First-principles data

HSE06@PBE gives a (10-10) thin film of CdTe (thickness of about 12 Å, with substitution of the outermost Te by S) a calculated smallest direct gap of 1.778 eV.

r2SCAN gives CaP₃ [C2/m, monoclinic] a mean distance from P to its 2 nearest neighbours of 2.192 Å.

PBE+D3(BJ) predicts that GaIn₃Se₃Te [P3m1, trigonal] has a lattice constant a of 4.056 Å and a lattice constant c of 16.54 Å.

r2SCAN gives a neutral C vacancy (V_C) (4-fold site) in Al₃C₃In [P-6m2, hexagonal] (relative to the pure elements, supercell of 28 atoms) a formation energy of -0.95 eV.